Computed values

formula & symmetry & system & functional & remark & surface energy [J/m2] \\
\hline
Ta₂Ga₃Ge(115) surface & Amm2, No. 38 & - & DFT-r2SCAN & - & 1.72 \\
Cu2SiSe3 & Cc & (11-2) surface & r²SCAN+rVV10 & - & 0.57 \\
Nb₄MoS₄(110) surface & I4/m, No. 87 & - & DFT-r2SCAN & - & 0.81 \\
BeBCN₃(310) surface & C222₁, No. 20 & - & DFT-r2SCAN & may be polar & 1.88 \\
LiInI₂(310) surface & I-42d, No. 122 & - & r²SCAN+rVV10 & perhaps lowered by a distortion & 0.19 \\
IrPtCu2Be4 & I4/mmm & (101) surface & DFT-r2SCAN & - & 2.00 \\
Ag2GaO3 & C2/m & (31-2) surface & DFT-r2SCAN & - & 0.50 \\
sinhalite (MgAlBO₄) & - & (011) facet & r²SCAN+rVV10 & - & 1.78 \\
zinc iodate(100) surface & Pa-3, No. 205 & - & DFT-r2SCAN & - & 0.26 \\
calcium-ferrite-type CaGa₂O₄(001) surface & Pnma, No. 62 & - & DFT-r2SCAN & - & 1.31 \\
Cs₆LiGa₄NbS₁₂(010) surface & C2, No. 5 & - & DFT-r2SCAN & - & 0.11 \\
lanthanum trialuminide(10-11) surface & P6₃/mmc, No. 194 & - & DFT-r2SCAN & - & 1.06 \\
Cu2HgSiS4 & Pmn21 & (010) surface & DFT-r2SCAN & - & 0.22 \\
Sr5CuO3(O2)3 & P2/m & (10-7) surface & r²SCAN+U+rVV10 & may be polar & 1.23 \\
CsCl-type MgRh(110) surface & Pm-3m, No. 221 & - & r²SCAN+rVV10 & - & 1.94 \\
MgAlF₅(001) surface & C2/c, No. 15 & - & DFT-r2SCAN & - & 0.60 \\
La₃Si₂(0001) surface & R-3, No. 148 & - & DFT-r2SCAN & - & 0.81 \\
ThTaN3 & R3c & (02-21) surface & DFT-r2SCAN & - & 1.82 \\
Au₅Zn(10-14) surface & R32, No. 155 & - & DFT-r2SCAN & - & 0.83 \\
Ti₁₄W₄B₄C₁₇(01-15) surface & R-3m, No. 166 & - & DFT-r2SCAN & - & 3.38 \\
W₂NiRh₂Ir₃(122) surface & Amm2, No. 38 & treated as non-magnetic & DFT-r2SCAN & - & 2.96 \\
MgNi3N & Pm-3m & (211) surface, no spin & DFT-r2SCAN & - & 1.78 \\
Mg₂TaBO₆(031) surface & Pnma, No. 62 & - & DFT-r2SCAN & - & 1.27 \\
Hf₂IrPdSnAs(01-15) surface & R3m, No. 160 & - & DFT-r2SCAN & may be polar & 1.89 \\
Sc7Pd40BeSn8 & I4/mmm & (110) surface & DFT-r2SCAN & - & 1.48 \\
Sc₂Ta₂W₃Re₂(01-11) surface & P-3m1, No. 164 & - & r²SCAN+rVV10 & - & 3.13 \\
ZrW₂B₃(113) surface & Cmcm, No. 63 & - & DFT-r2SCAN & - & 2.61 \\
CuAl₃PN₅(112) surface & P-42₁m, No. 113 & - & r²SCAN+rVV10 & may be polar & 2.87 \\
Bi₃Mn₂SbSeS₇(010) surface & Cm, No. 8 & - & r²SCAN+rVV10 & - & 0.63 \\
ordered Cs₂CuMgGaSe₂.₅S₁.₅(100) surface & C2, No. 5 & - & DFT-r2SCAN & - & 0.29 \\
ordered In₀.₂₅Ga₀.₇₅N(120) surface & Pmn2₁, No. 31 & - & DFT-r2SCAN & - & 1.78 \\
TaSeS(0001) surface & R3m, No. 160 & - & r²SCAN+rVV10 & - & 0.19 \\